Calculated properties

## hexagonal VNbC2 in #174
DFT-LDA results
remark: doubtful: it includes the strain energy of another functional's geometry
formation enthalpy: 0.02 eV atom⁻¹